r2SCAN predicts that zinc oxysulphate (Zn$_{3}$O(SO$_{4}$)$_{2}$) [Cmcm, orthorhombic] has an electron effective mass m$_{e}$* along the c direction of 0.43 m_e, a m$_{e}$* along a of 0.46 m_e and a conduction-band effective mass along b of 0.49 m_e.
r2SCAN predicts that caustic potash (KOH) [Cmc2$_{1}$, orthorhombic] has a conduction-band effective mass along b of 0.46 m_e, a m$_{e}$* along a of 0.47 m_e and an electron effective mass m$_{e}$* along the c direction of 0.47 m_e.
r2SCAN predicts that CuErO$_{8}$W$_{2}$ [P2/c, monoclinic] has a conduction-band effective mass along b of 2.3 m_e, a m$_{e}$* (2° from [10−1]) of 2.7 m_e and an effective electron mass at 22° to the a* axis of 7.9 m_e.
r2SCAN+rVV10 predicts that C$_{8}$H$_{16}$BrCoN$_{4}$O$_{5}$ [P2$_{1}$/m, monoclinic] has a conduction-band effective mass along b of 5.4 m_e.
r2SCAN gives sodium metagallate (NaGaO$_{2}$) [R-3m, rhombohedral] a m$_{e}$* in the ab plane of 0.31 m_e and an electron effective mass m$_{e}$* along the c direction of 0.40 m_e.
r2SCAN gives Ca$_{2}$O$_{9}$Rb$_{2}$Si$_{3}$ [Pc, monoclinic] a m$_{e}$* at 16° from the ab-plane normal of 0.49 m_e, a conduction-band effective mass along b of 0.50 m_e and an effective electron mass at 16° to the a direction of 0.53 m_e.
r2SCAN+U predicts that KFe(SO4)2 [P-3] has a m$_{e}$* in the ab plane of 8.4 m_e.
r2SCAN+rVV10 gives Br$_{2}$EuHg [R-3m, rhombohedral] a m$_{e}$* in the ab plane of 0.60 m_e and an electron effective mass m$_{e}$* along the c direction of 50 m_e.
r2SCAN+rVV10 gives AsGa$_{3}$Se$_{3}$ [Cm, monoclinic] a conduction-band effective mass along b of 0.11 m_e, an electron effective mass in a direction tilted 2 degrees from the c axis of 0.12 m_e and an effective electron mass at 2° to the a* axis of 0.22 m_e.
r2SCAN+rVV10 gives CsH$_{5}$Rb$_{4}$ [Immm, orthorhombic] a m$_{e}$* along a of 0.44 m_e, a conduction-band effective mass along b of 0.51 m_e and an electron effective mass m$_{e}$* along the c direction of 3.5 m_e.
r2SCAN+rVV10 gives RaPb2S3 [Immm] a conduction-band effective mass along b of 0.13 m_e, a m$_{e}$* along a of 0.77 m_e and an electron effective mass m$_{e}$* along the c direction of 1.6 m_e.
r2SCAN gives Ca2ZnWN4 [Pmn21] an electron effective mass m$_{e}$* along the c direction of 1.3 m_e, a m$_{e}$* along a of 2.2 m_e and a conduction-band effective mass along b of 3.0 m_e.
r2SCAN+rVV10 gives CuC$_{3}$N$_{3}$H$_{4}$Cl [P-1, triclinic] an electron effective mass in a direction tilted 6 degrees from the c axis of 1.6 m_e, an effective mass of electrons (19° from the normal to the a–c plane) of 4.2 m_e and an effective electron mass at 17° to the a* axis of 5.8 m_e.
r2SCAN predicts that Am$_{2}$Be$_{2}$GeO$_{7}$ [P-42$_{1}$m, tetragonal] has a m$_{e}$* in the ab plane of 8.4 m_e.
r2SCAN+rVV10 predicts that P$_{2}$Pd$_{3}$S$_{2}$Se$_{6}$ [P-3m1, trigonal] has a m$_{e}$* in the ab plane of 0.35 m_e and an electron effective mass m$_{e}$* along the c direction of 1.6 m_e.
r2SCAN gives Cs2NbF6 [C2/m] a m$_{e}$* along a of 22 m_e.
r2SCAN+rVV10 gives C$_{3}$BiH$_{9}$ [P-1, triclinic] a m$_{e}$* (15° from [1−10]) of 0.49 m_e, a m$_{e}$* (23° from [111]) of 0.72 m_e and a m$_{e}$* (9° from [11−1]) of 2.5 m_e.
r2SCAN+rVV10 predicts that Na3AcBi2S6 [C2/m] has a conduction-band effective mass along b of 0.58 m_e, a m$_{e}$* along a of 0.60 m_e and an out-of-plane (⊥ ab) electron effective mass m* of 11 m_e.
r2SCAN+rVV10 gives C10H8O4 [P-1] an electron effective mass in a direction tilted 20 degrees from the c axis of 1.5 m_e, a m$_{e}$* (5° from [110]) of 2.9 m_e and a m$_{e}$* (24° from [1−10]) of 4.1 m_e.
r2SCAN predicts that FeHf$_{2}$PdSb$_{2}$ [I-42d, tetragonal] has a m$_{e}$* in the ab plane of 0.99 m_e and an electron effective mass m$_{e}$* along the c direction of 1.4 m_e.
r2SCAN predicts that Ba$_{2}$O$_{5}$Y$_{2}$ [C2/m, monoclinic] has an effective electron mass at 6° to the a direction of 0.58 m_e, a conduction-band effective mass along b of 0.76 m_e and a m$_{e}$* at 6° from the ab-plane normal of 0.97 m_e.
r2SCAN+rVV10 predicts that C15H12N2O6 [P-1] has an effective electron mass at 14° to the a* axis of 8.9 m_e and an effective electron mass along a direction 10° from [010] of 14 m_e.
r2SCAN predicts that N$_{5}$Nd$_{4}$Pr [I4, tetragonal] has a m$_{e}$* in the ab plane of 0.079 m_e and an electron effective mass m$_{e}$* along the c direction of 1.3 m_e.
r2SCAN predicts that lanthanum dioxide carbonate (La$_{2}$O$_{2}$(CO$_{3}$)) [C2/c, monoclinic] has a m$_{e}$* along a of 1.1 m_e, a conduction-band effective mass along b of 1.1 m_e and an out-of-plane (⊥ ab) electron effective mass m* of 5.0 m_e.